* Zn5Te4Se (Imm2): r²SCAN+rVV10 lattice thermal conductivity in its best direction at 300 K by the Boltzmann equation in r2SCAN 12.16 W/(m K)
* trigonal magnesium gallium telluride (Mg2Ga2Te5) (P-3m1): r²SCAN+rVV10 lattice thermal conductivity in its best direction at 300 K by the Boltzmann equation in r2SCAN 3.85 W/(m K)